formula, symmetry, theory, mean atomic volume [A^3/atom]
BiTaS4, I41/a, AM05, 23.4